First-principles data

| Formula | Space group | System | Functional | Remark | Result |
|---|---|---|---|---|---|
| solid W(C12H18)(CO)3 (C12H18 has SMILES Cc1c(C)c(C)c(C)c(C)c1C) | - | molecular crystal, space group Pbca, 8 formula units per primitive cell, hypothetical packing copied from the Cr analogue | rev-vdW-DF2 | - | mass per unit volume 2.038 g cm⁻³; smallest of the lattice parameters a, b and c 13.552 angstrom; intermediate lattice parameter 13.608 angstrom; greatest of the three unit-cell edge lengths 15.201 angstrom |
| atomic H adsorbed on Si-terminated tetragonal MoSi2(112) precovered with 4.0 N(CH3)2 per nm² | - | surface cell area 1.24 nm² | rev-vdW-DF2 | - | nearest surface Si distance from adsorbate H 1.52 angstrom |
| N dangling bond (backed by two Si) near the interface of nitrided SiO2 on Si0.75Ge0.25(110) strained to Si | - | 0.3 Å into the amorphous SiO2 from interface 2, total charge +1, reaction: N-H + H in a bond of the channel → bare N + H2 | HISS + transition-state theory with a kT/h prefactor | one path at one site in one model; a route with other bond changes is lower; not checked against measurements | log10 of the ZPE-corrected forward rate constant in s⁻¹ at 125 °C -20.1; log10 of the ZPE-corrected forward rate constant in s⁻¹ at 400 °C -6.4 |
| α-Al$_2$O$_3$ | - | Vac$_\text{Al}$, charge +3, spin 2, about C1 symmetry, nucleus: O with 4 Al at 1.87 to 1.99 Å, 2.31 Å from the atom with the most spin | r²SCAN on HSE06 geometries | a lower, rearranged state exists; the state is in doubt; the ground state is unsure; in a test radical the isotropic part was over 25% off the all-electron value | isotropic hyperfine parameter a for ¹⁷O -8.03 MHz; ¹⁷O axial hyperfine parameter b with A∥ = a + 2b -6.24 MHz |
| amorphous Si3N4 with 4.3 NH2 and 4.3 NH per nm² | - | reaction MeSH → SMe* + H* (by S-H scission, opening one of the surface's Si-N bonds; MeSH = methanethiol), 1.16 nm² cell | optB88-vdW//r²SCAN+rVV10 | r2SCAN+rVV10 missed its lab check on barriers; its edge-sharing tetrahedra may be unusually reactive; one patch of a glass that a learned potential made; the slab has a lower form | E$_{TS}$ − E$_{IS}$, with the adsorbed state as initial state (IS) 0.73 eV; apparent activation energy relative to the separated reactants 0.06 eV |
| Al$_2$La | Fd$\bar{3}$m | Vac$_\text{La}$ | RPBE + dilute-defect thermodynamics | the same calculation in r2SCAN missed its lab check on diffusion in compounds | effective formation energy at 300 °C in the stoichiometric crystal 1.25 eV; effective defect formation energy E$_f$,eff from the local Arrhenius slope of concentration at 300 °C, off-stoichiometric with 0.2 at.% excess Al 0.22 eV; effective defect formation energy E$_f$,eff from the local Arrhenius slope of concentration at 300 °C, off-stoichiometric with 0.2 at.% excess La 2.42 eV |
| Ni_2 cluster on the clean W-terminated WC(0001) surface | - | lowest-energy structure found, unreacted with the surface | r²SCAN+rVV10 | this method missed its lab check | E$_b$/n relative to isolated adatoms (positive = attractive) 0.06 eV; E$_{detach}$ (one atom to an isolated adatom) 0.11 eV; formation energy per atom relative to the bulk metal 0.24 eV; E$_b$ = (E$_{slab}$ + n E$_{atom}$ − E$_{cluster}$/slab)/n 4.61 eV |
| Mo(NH$_2$)Br* → Mo(HBr)(NH)* on the Mo/N-terminated β-Mo$_2$N(001) surface | - | - | harmonic transition-state theory on r²SCAN+rVV10//rev-vdW-DF2 | the same calculation in rev-vdW-DF2 missed its lab check on barriers; the program warned about an electronic state; only an estimate, as no saddle converged | log10(k$_1$/s⁻¹), forward step, T = 200 °C -15.1; log10(k$_1$/s⁻¹), forward step, T = 300 °C -9.9; log10(k$_1$/s⁻¹), forward step, T = 400 °C -6.2 |
| reaction [NiF$_3$(H$_2$O)$_3$]⁻ + F⁻ ⇌ [NiF$_4$(H$_2$O)$_2$]²⁻ + H$_2$O in aqueous solution | - | - | PBE0-D3(BJ)/SMD//B3LYP-D4 with 12 explicit outer waters | the same calculation in ωB97M-V/SMD missed its lab check; the method's mean absolute error on like measurements is 2.2 log units; a species may have a lower form | log K for binding at 25 °C -3.1 |
| gaseous MoCp(CO)(NO) | - | name: carbonyl(cyclopentadienyl)(nitrosyl)molybdenum | ωB97M-V//ωB97X-D3(BJ) | not checked against measurements | vertical electron affinity (VEA) 1.13 eV; adiabatic electron affinity E$_{ea}$ 1.53 eV; vertical detachment energy (VDE) of the anion 2.01 eV |
| TiN (100), bare | - | reaction RuO4 → RuO2* + O* + O* (in which further bonds part too), 1.16 nm² supercell | r²SCAN+rVV10 | other bonds change too | d$_{TS}$(Ru–O) of the bond cleaved in the reaction 2.93 angstrom; TS imaginary frequency (lower bound) 162 cm⁻¹; ΔE$_{ZPE}$ of the transition state with respect to the isolated reactants -0.02 eV |
| non-crystalline HfO$_2$ with 6.7 surface OH groups per square nanometer | - | reaction O-H* + Hf(NEtMe)4 → O-Hf(NEtMe)3* + HNEtMe (Hf(NEtMe)4 = tetrakis(ethylmethylamido)hafnium) at a full inhibitor layer of butylphosphonic acid (bound by BuPO3H2 + OH* → PC4H10O3* + H2O; 3.3 per nm²), 10 Pa gas pressure, 1.19 nm² cell | transition-state theory on ωB97M-V//r²SCAN+rVV10 | not checked against measurements; a structure isn't fully relaxed; from a constrained structure, not a true saddle; one patch of a glass that a learned potential made; other bonds change too; the final products' energy is unknown; with estimated vibrations | log10(r$_{net}$ / s⁻¹) per site at 150 °C, competing reactions neglected -46.7; log10(r$_{net}$ / s⁻¹) per site at 250 °C, competing reactions neglected -39.2; log10(r$_{net}$ / s⁻¹) per site at 350 °C, competing reactions neglected -34.1 |
| Co(2 ML)/Cu(100) (pseudomorphic) | - | - | RPBE | the added element's arrangement is assumed | electron work function 4.18 eV |
| wurtzite BeO | P6$_3$mc | Sb$_\text{Be}$, +1 charge state, 1 × 10²⁰ defects per cm³, excluding scattering by free carriers, isotropic average | PBEsol (partly with r²SCAN force constants) + T-matrix and Boltzmann transport | the same calculation in r2SCAN missed its lab check on dopants that give free carriers; the defect's scattering is probably a little low | phonon thermal conductivity k$_{ph}$ at room temperature for a Casimir length of 20 nm 39.3 W/(m K); phonon thermal conductivity k$_{ph}$ at room temperature for a Casimir length of 100 nm 74.9 W/(m K); phonon thermal conductivity k$_{ph}$ at room temperature for a Casimir length of 1000 nm 101 W/(m K) |
| BaPt | P63/mmc | r2SCAN structure | LAK + Boltzmann transport with a constant relaxation time | the same calculation in r2SCAN missed its lab check on Hall coefficients for a constant mean free path; a component's sign depends on the scattering that is assumed | ordinary low-field Hall coefficient R$_H$ for B ∥ a at 295 K (negative for electrons) 22.0 ×10⁻¹⁰ m³/C; low-field ordinary Hall coefficient R$_H$ at 295 K for B ∥ c 4.70 ×10⁻¹⁰ m³/C; ordinary R$_H$ at 295 K (low-field limit, directional average, negative if electron-like) 16.2 ×10⁻¹⁰ m³/C |
| amorphous indium gallium zinc oxide with an atomic ratio of In:Ga:Zn = 4:2:3 | - | O atom (bonded to 2 In and 1 Ga; 3.24 Å from the defect) at interstitial H (charge -1; as a hydroxyl; nearest metals Zn at 2.3 Å, Zn at 2.3 Å, Zn at 2.5 Å, In at 2.7 Å and In at 3.1 Å) | r2SCAN | such values missed their lab check; a learned potential made the glass; it may ionize in a larger cell; metals trap two of the electrons, and in HSE06 such forms are almost never as stable as charge +1 | oxygen-17 quadrupolar coupling C_Q 5.50 MHz; asymmetry parameter of the nuclear quadrupole interaction 0.15 |
| Al(Me-amd)(CH$_3$)* → Al(Me-amd)* + CH$_3$* on the Al/Ir-terminated IrAl(110) surface | - | Me-amd: N,N'-dimethylacetamidinate | harmonic transition-state theory on r²SCAN+rVV10//rev-vdW-DF2 | the same calculation in rev-vdW-DF2 missed its lab check on barriers | log10(k$_1$/s⁻¹), forward step, T = 200 °C 9.1; log10(k$_1$/s⁻¹), forward step, T = 300 °C 9.9; log10(k$_1$/s⁻¹), forward step, T = 400 °C 10.4; base-10 logarithm of the per-site reverse rate constant in s⁻¹ at 300 °C and unit coverages 6.4 |
| appearance of O⁺ from gaseous AsOF$_2$ under electron impact (co-products: AsF$_2$ + 2 e⁻) | - | - | B2GP-PLYP-D3(BJ)//ωB97X-D3(BJ) | not checked against measurements | E$_{th}$ (thermochemical, 0 K) 16.83 eV |
| the reaction AlH2(CH3CH(CH3)O)* → AlH(CH3CH(CH3)O)* + H* on Al-terminated Al3Ti(110) | - | - | optB88-vdW//rev-vdW-DF2 | the same calculation in rev-vdW-DF2 missed its lab check | E$_{TS}$ − E$_{IS}$, with the adsorbed reactant as initial state 0.39 eV; energy of the activated complex relative to the reactant in the gas phase -1.99 eV |
| amorphous GaZnO_x (Ga/Zn = 2/1) | - | Ga atom (bonded to 4 O; 3.07 Å from the defect) at interstitial H (charge -1; as a hydroxyl; nearest metals Ga at 2.5 Å, Ga at 2.5 Å, Zn at 2.6 Å, Zn at 2.7 Å and Ga at 3.1 Å) | HSE06 on r²SCAN geometries | such values missed their lab check; a learned potential made the glass; metals trap two of the electrons, and in HSE06 such forms are almost never as stable as charge +1; includes a lasting rearrangement of the glass | ⁷¹Ga C_Q -8.6 MHz |
| single K atom on freestanding 1H-WS$_2$ monolayer with one S vacancy in the top S layer | - | - | RPBE on r²SCAN+rVV10 geometries | not checked against measurements | E$_b$(top→bottom) through the sheet, referenced to the landing site 11.39 eV; out-of-plane diffusion barrier across the sheet from the bottom side, from the landing site 11.05 eV |
| isolated neutral Ti–Y atom pair | - | state: lowest found, energy reference: free atoms | scalar-relativistic MP2 | not checked against measurements | interaction energy ΔE$_{int}$ at 0.35 Å 4109.4 eV; interaction energy ΔE$_{int}$ at 0.4 Å 2820.7 eV; interaction energy ΔE$_{int}$ at 0.45 Å 2007.1 eV; interaction energy ΔE$_{int}$ at 0.5 Å 1477.3 eV; interaction energy ΔE$_{int}$ at 0.6 Å 852.5 eV; interaction energy ΔE$_{int}$ at 0.7 Å 514.9 eV |
| amorphous SiO2 with 4.1 OH per nm² | - | reaction O-H* + MoO2Cl2 → O-MoO2Cl* + HCl at a full inhibitor layer of tris(dimethylamino)(methyl)silane (bound by SiMe(NMe2)3 + H* → SiC5H15N2* + C2H7N; 1.4 per nm²), less one molecule per cell,, 1.45 nm² cell, gas at 10 Pa | transition-state theory on r²SCAN+rVV10 | not checked against measurements; one patch of a glass that a learned potential made; the slab has a lower form; with estimated vibrations | Arrhenius activation energy E$_a$ with the adsorbed state as initial state, T = 400 °C 0.74 eV; log10 of the prefactor of the reaction from the adsorbed state in s⁻¹ at 400 °C 13.2; log10 of the rate constant from the adsorbed state in s⁻¹ at 400 °C 7.7; log10 of the back-reaction rate constant in s⁻¹ at 400 °C 9.3; E$_a$,des of the gaseous product at 400 °C (Arrhenius) 0.52 eV; log10(ν$_{des}$ / s⁻¹) of the gaseous product at 400 °C 16.0 |
| C | Fd-3m | Sb on C's site, neutral, 1 unpaired electron | r²SCAN + T-matrix and Boltzmann transport | this method missed its lab check; leaves out scattering by the defect's spin or reorientation; rough, as it's largely extrapolated to long waves; rough, as its electronic state depends on the k-points; the force constants are rough; sensitive to a small gap between the defect's levels | k$_L$ (300 K, defect conc. 1e21 cm⁻³) 96.8 W/(m K) |
| Rh$_2$Ge | Pnma | r2SCAN-relaxed structure, b < a < c | HSE06 | - | ρ₀λ product along a (constant mean free path approximation) 18.7 ×10⁻¹⁶ Ω m²; product of bulk resistivity and electron mean free path for current along b, with constant mean free path 17.0 ×10⁻¹⁶ Ω m²; c-axis ρ₀λ figure of merit in the constant-mean-free-path approximation 15.8 ×10⁻¹⁶ Ω m²; ρλ product (constant mean free path, from the direction-averaged conductivity) 17.1 ×10⁻¹⁶ Ω m² |
| gas-phase reaction Ta(NtBu)Et3 → Ta(NtBu)Et2 + Et | - | - | ωB97M(2)//PBE0-D3(BJ) | - | bond dissociation enthalpy, ΔH_298 313.0 kJ/mol |
| clean Ru(0001) vs. a-Si$_3$N$_4$, σ(NH$_2$) = 4.3 nm⁻², σ(NH) = 4.3 nm⁻² | - | initial uptake of bis(ethylcyclopentadienyl)ruthenium after the inhibitor methoxytrimethylsilane (100 Pa; a layer with a one-molecule gap in each cell wherever it stays), 10 Pa precursor partial pressure | transition-state theory on r²SCAN+rVV10 (no better than guessing on published processes) | this method missed its lab check on sticking probabilities; first steps on ideal surfaces, not a film's selectivity; one patch of a glass that a learned potential made; the slab has a lower form; this approach missed its lab check on selectivity; uptake on Ru(0001) is rough; uptake on Si3N4 is rough | log10 of the ratio of the uptake rate on Ru(0001) to that on Si$_3$N$_4$ at 150 °C 24.0; log10 of the ratio of the uptake rate on Ru(0001) to that on Si$_3$N$_4$ at 250 °C 19.7; log10 of the ratio of the uptake rate on Ru(0001) to that on Si$_3$N$_4$ at 350 °C 16.5 |
| fluorine-terminated m-ZrO$_2$($\bar{1}$11) with a F surface density of 18.0 nm⁻² | - | reaction ZrI2* + 2 F* → Zr vacancy + ZrF2I2(g) at a top Zr atom (originally bonded to already come out onto the surface, 6.4 Å from its site, and has 6 F), surface: rebuilt, cell area: 1.33 nm² | RPBE//r²SCAN+rVV10 | not checked against measurements; a state may be metastable; the surface has many rebuilt forms, and lower ones may exist; the surface is metastable, as it has a lower form | E$_{des}$(etch product) 0.63 eV |
| a-InGaZnO$_4$ at a low density of 5.24 g/cm³ | - | In atom (bonded to 4 O; to 5 O without the defect; 2.23 Å from the defect) at an O vacancy (charge +2; the missing O was bonded to 1 In and 3 Zn; nearest metals In at 2.2 Å, Zn at 2.3 Å, Zn at 2.4 Å, Zn at 2.5 Å and Ga at 3.6 Å) | LAK on r²SCAN geometries | such values missed their lab check, which had only other elements; a learned potential made the glass; includes a lasting rearrangement of the glass | C_Q(¹¹⁵In) 172 MHz |
| gas-phase oxidative addition RhCp + CH3CH2I → Rh(C2H5)CpI | - | - | ωB97M-V//ωB97X-D3(BJ) | this method missed its lab check on activation energies; backside and radical paths weren't searched | TS enthalpy relative to isolated reactants (triplet surface, T = 298 K) -41.4 kJ/mol |
| breakup of a free Ge(NH$_2$) molecule into atomic germanium and NH$_2$⁻ on electron capture | - | - | ωB97M-V//ωB97X-D3(BJ) | not checked against measurements; an atom's spin-orbit lowering may be too small | E$_{th}$ (thermochemical, 0 K) 2.96 eV |
| Mg-doped rutile TiO$_2$ with 1 Mg replacing Ti and 1 O vacancy per 8 formula units | - | IrO$_2$-clamped (101) epitaxial film, most stable arrangement identified, space group P1, ideal rutile axis convention, fixed-strain monodomain values at 0 K | LDA | the same calculation in r2SCAN+rVV10 missed its lab check; for one orientation of the dopants; the cell is polar, so this may be a frozen ferroelectric's response; undoped rutile TiO2 comes out much too soft | effective dielectric constant perpendicular to the film plane over a ±1 MV/cm field range 70.4; electric-field-induced polarisation at 1 MV/cm along the stiffer of the two film-normal directions 6.03 μC/cm2; stored energy density at an out-of-plane field of 1 MV/cm in the stiffer direction 2.97 J/cm³ |